compound  symmetry  system  observed  functional  remark  E_f [eV per atom]
ZnGeAs2  R3m  -  ZnGeAs2 (I-42d): formation enthalpy = -73.2 kJ/mol  PBE  -  -0.11
Fe4N  P-43m  -  formation enthalpy = -11.1 kJ/mol (cubic, 298 K)  LDA  -  0.02
Nb2W3C2N3  Pm  -  -  LDA  -  -0.84
SnGeTe2  R-3m  -  -  PBEsol  doubtful: it includes the strain energy of another functional's geometry  -0.17
CaCr2PAs  I4mm  -  -  LDA  doubtful: it includes the strain energy of another functional's geometry  -0.56
RhCo  P-6m2  -  -  PBE  -  0.05
WTaCSi  R3m  -  -  PBEsol  doubtful: it includes the strain energy of another functional's geometry  -0.19
Cs2InBiCl6  P4/mmm  -  -  revPBE+D3(BJ)  doubtful: it includes the strain energy of another functional's geometry  -1.50
B2NSb  P-6m2  -  -  rev-vdW-DF2  -  1.59
rocksalt AgCl  -  rock-salt (B1) input geometry  formation enthalpy = -127.1 kJ/mol (298 K)  r2SCAN  -  -0.64
GaAlAsSb  P3m1  -  -  r2SCAN  -  -0.37
PbF2  Fm-3m  initial structure: fluorite  formation enthalpy = -161.6 kcal/mol (β, 298 K)  r2SCAN  doubtful: it includes the strain energy of another functional's geometry  -2.59
RuCoNiSi6  P3m1  -  -  PBE  doubtful: it includes the strain energy of another functional's geometry  -0.31
KLaZr2O6  Amm2  -  -  PBE  -  -3.22
Ba3Zr2TiO9  P4/mmm  -  -  SevenNet-0 (machine-learned potential)  -  -3.21
ordered Si0.5Sn0.5  R-3m  -  -  SevenNet-l3i5 (machine-learned potential)  -  0.18
Pb2TiSnO6  Pmm2  -  -  PBEsol  -  -1.94
TiWC2  Pmm2  -  -  AM05  doubtful: it includes the strain energy of another functional's geometry  -0.13
CrW3CN3  P3m1  -  -  r2SCAN  doubtful: it includes the strain energy of another functional's geometry  -0.24
HfV3Si4  Pm  -  -  LDA  -  -0.53
ZrSSe  I212121  -  -  MACE-MPA-0 (machine-learned potential)  -  -1.13
MgSnN2  P3m1  -  -  PBE+D3  doubtful: it includes the strain energy of another functional's geometry  -0.34
W2Nb2C3  I4/mmm  -  -  PBE  doubtful: it includes the strain energy of another functional's geometry  -0.23
CrTiCN  Pm  -  -  r2SCAN  -  -0.97